Simulation summary

Within r2SCAN+rVV10//rev-vdW-DF2, the reaction Ir(C2H4)2(Cp)* → Ir(C2H4)2* + (Cp)* on Ir(111) precovered with 5.6 CO per nm² (1.61 nm² cell) (remark: the same calculation in rev-vdW-DF2 missed its lab check on clean surfaces' barriers; any barrier to entering the layer is left out; DFT didn't follow the whole path) is found to have a transition-state energy relative to the gas-phase reactant of -0.66 eV.
Within rev-vdW-DF2, the reaction Sc(MeCp)3* → Sc(MeCp)2* + (MeCp)* on Al/Sc-terminated Al3Sc(111) precovered with 15.3 Al per nm² (2.03 nm² cell) (remark: this method missed its lab check on clean surfaces' barriers; the barrier may be too high, as the path starts above the reactants' lowest state; only an estimate, as no saddle converged) is found to have a transition-state energy relative to the gas-phase reactant of -0.30 eV.
Within r2SCAN+rVV10//rev-vdW-DF2, the surface reaction CH<sub>3</sub>OH(ads) → CH<sub>3</sub>(ads) + OH(ads) on CH<sub>2</sub>CHCH<sub>2</sub>-covered Mo(321) (2.7 CH<sub>2</sub>CHCH<sub>2</sub> per nm²) (1.11 nm² cell) (remark: the same calculation in rev-vdW-DF2 missed its lab check on clean surfaces' barriers; a structure isn't fully relaxed; any barrier to entering the layer is left out) is found to have a transition-state energy relative to the gas-phase reactant of -0.15 eV.
Within optB88-vdW//rev-vdW-DF2, the dissociation of adsorbed Ni(CO)<sub>4</sub> into adsorbed Ni(CO)<sub>3</sub> and CO on the Al/Ni-terminated NiAl(110) surface bearing 10.7 H atoms per nm² (0.94 nm² cell) (remark: the same calculation in rev-vdW-DF2 missed its lab check on clean surfaces' barriers; the saddle has no imaginary mode on a rigid slab; the layer rearranges into a higher form than its reference, and a lower one may exist; any barrier to entering the layer is left out) is found to have a transition-state energy relative to the gas-phase reactant of -0.40 eV.
the reaction Ru(tmm)(CO)3* → Ru(CH2C(CH)CH2)(CO)3* + H* on Ru(10-15) precovered with 8.9 O per nm² (1.69 nm² cell, tmm: trimethylenemethane) was studied in rev-vdW-DF2 (remark: this method missed its lab check on clean surfaces' barriers; the layer has a lower arrangement that the search missed; the layer rearranges into a higher form than its reference, and a lower one may exist; the search may have missed a lower arrangement of the layer; the barrier may be too low, as DFT didn't follow the whole path), where its transition-state energy relative to the gas-phase reactant equals -1.61 eV and its E<sub>TS</sub>(covered) − E<sub>TS</sub>(clean), both relative to the gas phase equals 2.45 eV.
the dissociation of adsorbed HCN into adsorbed CH and adsorbed N on the Si-terminated (10-12) surface of NbSi<sub>2</sub> precovered with 2.0 N per nm² (1.53 nm² cell) was studied in rev-vdW-DF2 (remark: this method missed its lab check on clean surfaces' barriers; the surface itself rearranges; the search may have missed a lower arrangement of the layer; any barrier to entering the layer is left out), where its transition-state energy relative to the gas-phase reactant equals -1.09 eV.
the reaction HCHO* → HCO* + H* on Rh(111) precovered with 3.0 PF3 per nm² (1.01 nm² cell) was studied in rev-vdW-DF2 (remark: this method missed its lab check on clean surfaces' barriers; any barrier to entering the layer is left out), where its transition-state energy relative to the gas-phase reactant equals -1.01 eV.
Within r2SCAN+rVV10//rev-vdW-DF2, the elementary step SiH<sub>3</sub>N(CH<sub>3</sub>)<sub>2</sub>* → N(CH<sub>3</sub>)<sub>2</sub>* + SiH<sub>3</sub>* on the Si-terminated C54-TiSi<sub>2</sub>(111) slab bearing 4.4 CH<sub>3</sub>CH(CH<sub>3</sub>)O species per nm² (1.36 nm² cell) (remark: the same calculation in rev-vdW-DF2 missed its lab check on clean surfaces' barriers; the layer has a lower arrangement that the search missed; the surface itself rearranges; counts from the reactant's rearranged layer; the top may be too high, as its layer is in a higher form than the reactant's; the search may have missed a lower arrangement of the layer) is found to have a transition-state energy relative to the gas-phase reactant of 2.64 eV.
the reaction Si3H8* → SiH3SiH2* + SiH3* on Ni-terminated δ-Ni2Si(100) (axes b < a < c) precovered with 5.7 CO per nm² (1.05 nm² cell) was studied in r2SCAN+rVV10//rev-vdW-DF2 (remark: the same calculation in rev-vdW-DF2 missed its lab check on clean surfaces' barriers; the barrier may be too high, as the path starts above the reactants' lowest state), where its transition-state energy relative to the gas-phase reactant equals -0.76 eV.
Within r2SCAN+rVV10//rev-vdW-DF2, RuCl2(CO)3(a) → RuCl2(CO)2(a) + CO(a) on Al-terminated RuAl(100) with 3.7 adsorbed C2H5 per nm² (1.07 nm² surface supercell) (remark: the same calculation in rev-vdW-DF2 missed its lab check on clean surfaces' barriers) is found to have a transition-state energy relative to the gas-phase reactant of -2.89 eV.
Within optB88-vdW//rev-vdW-DF2, Si<sub>3</sub>H<sub>8</sub>* → SiH<sub>3</sub>SiH<sub>2</sub>SiH<sub>2</sub>* + H*, Ni/Si-terminated NiSi(111), 1.9 Me-amd nm⁻² precoverage (1.54 nm² cell, Me-amd: N,N'-dimethylacetamidinate) (remark: the same calculation in rev-vdW-DF2 missed its lab check on clean surfaces' barriers; the layer rearranges into a higher form than its reference, and a lower one may exist; the search may have missed a lower arrangement of the layer; the saddle is mainly another motion than the bond's breaking; a reactant or product has no intact minimum) is found to have a transition-state energy relative to the gas-phase reactant of -0.31 eV.
Within rev-vdW-DF2, the reaction Si<sub>2</sub>Cl<sub>6</sub>* → 2 SiCl<sub>3</sub>* on Si-terminated CoSi<sub>2</sub>(111) precovered with 8.1 Cl per nm² (1.12 nm² cell) (remark: this method missed its lab check on clean surfaces' barriers; the barrier may be too high, as the path starts above the reactants' lowest state; the layer rearranges into a higher form than its reference, and a lower one may exist; only an estimate, as no saddle converged; further bonds break past the saddle) is found to have a transition-state energy relative to the gas-phase reactant of 5.36 eV.
Within rev-vdW-DF2, Al(acac)(CH<sub>3</sub>)<sub>2</sub>(a) = Al(acac)(CH<sub>3</sub>)(a) + CH<sub>3</sub>(a) on Ni(111) (acac: acetylacetonate) (remark: this method missed its lab check; DFT didn't follow the whole path) is found to have a transition-state energy relative to the gas-phase reactant of -1.18 eV.
Within r2SCAN+rVV10//rev-vdW-DF2, the reaction IrCl3* → IrCl2* + Cl* on Si-terminated IrSi(011) (axes b < a < c) precovered with 3.8 N(CH3)2 per nm² (1.57 nm² cell) (remark: the same calculation in rev-vdW-DF2 missed its lab check on clean surfaces' barriers; the saddle has no imaginary mode on a rigid slab; the layer rearranges into a higher form than its reference, and a lower one may exist; an earlier saddle may be higher) is found to have a transition-state energy relative to the gas-phase reactant of -4.39 eV.
Within rev-vdW-DF2, the WCl<sub>5</sub>* → WCl<sub>4</sub>* + Cl* step on Si-terminated t-WSi<sub>2</sub>(112) at a CH<sub>3</sub> precoverage of 4.8 nm⁻² (1.24 nm² cell) (remark: this method missed its lab check on clean surfaces' barriers; the surface itself rearranges; the layer rearranges into a higher form than its reference, and a lower one may exist; getting through the layer probably has a higher barrier) is found to have a transition-state energy relative to the gas-phase reactant of 0.17 eV.
the reaction Co(CO)3(NO)* → Co(CO)2(NO)* + CO* on Al/Co-terminated CoAl(110) precovered with 17.6 Co per nm² (0.91 nm² cell) was studied in r2SCAN+rVV10//rev-vdW-DF2 (remark: the same calculation in rev-vdW-DF2 missed its lab check on clean surfaces' barriers; the energy of spin polarization is rev-vdW-DF2's; only an estimate, as no saddle converged; the slab's lower magnetic state isn't used; further bonds break past the saddle), where its transition-state energy relative to the gas-phase reactant equals -5.28 eV.